ScBaGeH [P-6m2] by PBEsol -> V/N 21.9 Å³/atom